{"compound": "GaFe2YC", "space_group": "Cmcm, #63", "method": "r2SCAN + spin-orbit coupling", "Fe orbital magnetic moment (spin quantization axis along b) [μ_B]": 0.067, "Ga orbital magnetic moment (spin quantization axis along b) [μ_B]": -0.003, "m_orb(Fe) for M ∥ a [μ_B]": 0.039, "m_orb(Ga) for M ∥ a [μ_B]": -0.001}
{"compound": "RhNi2Mn", "space_group": "P4/mmm, #123", "method": "r2SCAN + spin-orbit coupling", "orbital moment per Mn atom (M ∥ c) [μ_B]": 0.027, "orbital moment per Rh atom (M ∥ c) [μ_B]": 0.003, "m_orb(Mn) for M ∥ a [μ_B]": 0.019, "m_orb(Ni) for M ∥ a [μ_B]": 0.040, "m_orb(Rh) for M ∥ a [μ_B]": 0.007}